Simulation summary

Q: What does r²SCAN give for Be interstitial at the perfect screw (0°) dislocation in Si (Fd-3m) (Burgers vector 1/2⟨110⟩, line along ⟨110⟩, core structure: glide set, reconstructed with a double period, one defect per 15.4 Å of line) (remark: this method missed its lab check; the clean core has a lower form, which was corrected for)?
A: The binding energy to the dislocation (positive if they attract, Fermi level 0.21 eV above the valence band) is 0.87 eV and the binding energy to the dislocation (positive if they attract, Fermi level 0.57 eV above the valence band) is 1.21 eV.

Q: What does dielectric-dependent r2SCAN hybrid on r2SCAN geometries give for N_i at the 90° C-core Shockley partial in the basal plane of SiC (P6_3mc) (4H polytype, Burgers vector 1/3⟨1-100⟩, line along ⟨11-20⟩, glide plane (0001), core structure: glide set, with the single-period reconstruction, one defect per 12.3 Å of line) (remark: the same calculation in r2SCAN missed its lab check in Si; the core shifts or is rebuilt, so it depends on the defects' spacing)?
A: The binding energy to the dislocation (positive if they attract, Fermi level at mid-gap, charge +1 at the core and 0 in the bulk) is 6.13 eV.

Task: estimate the HSE06 on r2SCAN geometries result for Ga on As's site at the As core of the Lomer edge dislocation in GaAs (F-43m) (Burgers vector 1/2⟨110⟩, line along ⟨110⟩, glide plane (001), core structure: 5/7 ring, one defect per 16.0 Å of line) (remark: the same calculation in r2SCAN missed its lab check in Si; may be much too strong, as the cell's other dislocations add to the shear; includes the potential of a charged line, which depends on the cell; the crystal between the cell's cores is strongly sheared).
Answer: binding energy to the dislocation (positive if they attract, Fermi level 47% of the way up the gap, charge -2 at the core and -1 in the bulk) 1.49 eV and binding energy to the dislocation (positive if they attract, charge -2) 1.58 eV